Computed values

Q: What does DD-PBE0 on HSE06 geometries give for a pair made of an Al-on-Zr substitution and a Hf-on-Zr substitution in monoclinic zirconia (charge 0, spin 1/2, about C1 symmetry, nucleus: Zr with 7 O at 2.03 to 2.33 Å, 2.33 Å from the atom with the most spin) (remark: a lower, rearranged state exists)?
A: The quadrupole coupling eQVzz/h of ⁹¹Zr is -35.0 MHz and the net spin on the atom (in its Voronoi cell) is -0.010 electrons.